First-principles data

Q: What does ωB97M-V//ωB97X-D3(BJ) give for gaseous Hf(NMe2)3(OAc) (name: (acetato)tris(dimethylamido)hafnium) (remark: the ion is at best metastable)?
A: The excess-electron orbital RMS radius (optimised anion) is 1.8 angstrom.